r2SCAN predicts that Lu2C3N6 (R32) has a bulk modulus K of 89 GPa. GW (G0W0 from r2SCAN) predicts that Cu substituting for Mg in MgLa2O4 (Cmce) (1 in 4) has a calculated largest gap near E_F of 3.853 eV and a calculated E_LUMO − E_HOMO of 3.853 eV. PBEsol predicts that CoFe4Mn3 (Pmm2) (remark: doubtful) has a formation energy from the elements of 0.0 eV/atom. r2SCAN-L gives W2MoGe3Si3 (Fmm2) a density of states within about 0.4 eV of the Fermi energy of 0.185 states/eV per atom.